Calculated properties

SrRuRhP2 (I-4m2, #119)
functional: HSE03
calculated band gap: 0.00 eV